First-principles data

Task: estimate the PBEsol on HSE06 geometries result for a pair made of a substitutional aluminum impurity at the titanium site and a substitutional fluorine impurity at the oxygen site in rutile titania [P4₂/mnm] (charge -1, spin 1/2, about C1 symmetry, nucleus: Ti with 6 O at 1.92 to 2.00 Å, 3.57 Å from the atom with the most spin, mean of 2 alike) (remark: hardly checked against measurements for such a metal; much of the isotropic part may be the PAW potential's error; the orbital term is left out, and may be large).
Answer: isotropic HFCC of titanium-47 -0.26 MHz

Q: What does DD-PBE0 on HSE06 geometries give for a pair made of a substitutional sulfur impurity at the oxygen site and a substitutional titanium impurity at the hafnium site in monoclinic hafnium dioxide [P2₁/c] (charge -1, spin 1/2, on the O site with 3 Hf at a mean 2.08 Å, about C1 symmetry, nucleus: Ti with 5 O at 1.91 to 2.20 Å and 1 S at 2.31 Å, part of the defect and with the most spin) (remark: transition-metal guests' couplings missed their lab check; much of the isotropic part may be the PAW potential's error; the orbital term is left out, and may be large)?
A: The isotropic HFCC of titanium-47 is 33.7 MHz.

Q: What does r2SCAN on HSE06 geometries give for a pair made of a substitutional scandium impurity at the zirconium site and a substitutional titanium impurity at the zirconium site in monoclinic zirconium oxide (charge 0, spin 1/2, about C1 symmetry, nucleus: Ti with 7 O at 1.81 to 2.44 Å, part of the defect, 4.21 Å from the atom with the most spin) (remark: transition-metal guests' couplings missed their lab check; a lower, rearranged state exists; in a test radical the isotropic part was over 25% off the all-electron value)?
A: The isotropic HFCC of titanium-47 is 0.14 MHz and the axial component of the ⁴⁷Ti hyperfine tensor, (A∥ − a_iso)/2 is -0.04 MHz.

Q: What does r2SCAN on HSE06 geometries give for a substitutional osmium impurity at the titanium site in tetragonal strontium titanium oxide (charge -1, spin 1/2, about C4h symmetry, nucleus: Ti with 6 O at 1.85 to 2.02 Å, 3.87 Å from the atom with the most spin, mean of 2 alike) (remark: hardly checked against measurements for such a metal; some of the distortion may be the host's own; in a test radical the isotropic part was over 25% off the all-electron value)?
A: The isotropic HFCC of titanium-47 is 0.12 MHz and the axial component of the ⁴⁷Ti hyperfine tensor, (A∥ − a_iso)/2 is 0.17 MHz.

Task: estimate the HSE06 result for a pair made of a substitutional lithium impurity at the aluminum site and a substitutional titanium impurity at the aluminum site in wurtzite aluminium nitride (charge 0, spin 1/2, about Cs symmetry, nucleus: Ti with 4 N at 1.84 to 1.93 Å, part of the defect, 4.97 Å from the atom with the most spin) (remark: transition-metal guests' couplings missed their lab check).
Answer: isotropic HFCC of titanium-47 -0.66 MHz and axial component of the ⁴⁷Ti hyperfine tensor, (A∥ − a_iso)/2 -0.10 MHz

Q: What does DD-PBE0 on HSE06 geometries give for a pair made of a substitutional oxygen impurity at the carbon site and a substitutional titanium impurity at the silicon site in 4H-carborundum (4H polytype, charge +1, spin 1/2, on the hexagonal site of C and the quasi-cubic site of Si, about Cs symmetry, nucleus: Ti with 3 C at 2.00 to 2.14 Å and 1 O at 2.13 Å, part of the defect and with the most spin) (remark: transition-metal guests' couplings missed their lab check; much of the isotropic part may be the PAW potential's error; the orbital term is left out, and may be large)?
A: The isotropic HFCC of titanium-47 is 31.9 MHz.